With vdW-DF3-opt2, we obtain for intermetallic MgCu2 (Fd-3m) a bulk modulus K of 95 GPa. Experimentally, it has a bulk modulus of 89.4 GPa (Voigt average from measured stiffnesses).